Calculated properties

r2SCAN+rVV10//rev-vdW-DF2 gives the bond scission of adsorbed Mo(CH2CHCHCH2)2 that gives Mo(CH2CHCHCH2)(CH2CHCHCH)* and H* on molybdenum (110) (remark: the same calculation in rev-vdW-DF2 missed its lab check; the barrier may be far too high, as the path may not begin at the reactant's lowest pose) an activation barrier from the adsorbed reactant of 1.01 eV.

RPBE//rev-vdW-DF2 gives the reaction CH3CH(CH3)NH* → CH3CH(CH3)N* + H* on Ni/Si-terminated NiSi(111) an activation barrier from the adsorbed reactant of 0.95 eV.

optB88-vdW//rev-vdW-DF2 gives the reaction SiFCH3* → SiCH3* + F* on Si-terminated TaSi2(10-12) (remark: the same calculation in rev-vdW-DF2 missed its lab check; the surface itself rearranges) an activation barrier from the adsorbed reactant of 0.25 eV.

r2SCAN+rVV10//rev-vdW-DF2 predicts that the bond scission of adsorbed SiHCl3 that gives SiHCl2* and Cl* on cobalt (0001) (remark: the same calculation in rev-vdW-DF2 missed its lab check; it probably has a faster way to split; the saddle is mainly another motion than the bond's breaking; a reactant or product has no intact minimum; further bonds break past the saddle) has an activation barrier from the adsorbed reactant of 0.35 eV and an energy of the transition state relative to the gas-phase reactant of -0.18 eV.